First-principles data

Compound; Symmetry; System; Functional; Calculated direct gap Eg,dir [eV]
SbP4TaO10; Pc; -1.5% biaxial strain in the (010) plane; DFT (PBE); 1.538